{"formula": "GaSbS", "sg": "No. 62", "xc": "hybrid DFT (HSE06)", "remark": "with a line 91% as strong at 259 cm⁻¹", "position of the strongest IR peak (HSE06) [1/cm]": 325}
{"formula": "SnSr3S4", "sg": "No. 166", "xc": "hybrid DFT (HSE06)", "remark": "with a line 80% as strong at 184 cm⁻¹", "position of the strongest IR peak (HSE06) [1/cm]": 145}